{"formula": "glassy Si78H22 (mass density 2.319 g cm⁻³)", "xc": "DFT (r2SCAN)", "remark": "a learned potential made the glass", "zero-frequency dielectric constant": 14.0}
{"formula": "glassy (Y2O3)0.37(HfO2)0.551(Ta2O5)0.08", "xc": "DFT (r2SCAN)", "remark": "a learned potential made the glass", "zero-frequency dielectric constant": 17.9}
{"formula": "amorphous Ge29Si24Sb16Te31", "xc": "DFT (r2SCAN)", "remark": "a learned potential made the glass", "zero-frequency dielectric constant": 26.3}
{"formula": "glassy (HfO2)0.455(ZrO2)0.347(La2O3)0.126(Al2O3)0.072", "xc": "DFT (r2SCAN)", "remark": "a learned potential made the glass", "zero-frequency dielectric constant": 20.9}
{"formula": "glassy (SiO2)0.69(ZnO)0.31", "xc": "DFT (r2SCAN)", "remark": "a learned potential made the glass", "zero-frequency dielectric constant": 6.12}
{"formula": "glassy (HfO2)0.496(La2O3)0.195(Al2O3)0.18(Y2O3)0.128", "xc": "DFT (r2SCAN)", "remark": "a learned potential made the glass", "zero-frequency dielectric constant": 17.9}
{"formula": "glassy (Al2O3)0.275(SiO2)0.377(Y2O3)0.174(HfO2)0.174", "xc": "DFT (r2SCAN)", "remark": "a learned potential made the glass", "zero-frequency dielectric constant": 11.0}
{"formula": "glassy Si52H25C23 (mass density 2.187 g cm⁻³)", "xc": "DFT (r2SCAN)", "remark": "a learned potential made the glass", "zero-frequency dielectric constant": 12.1}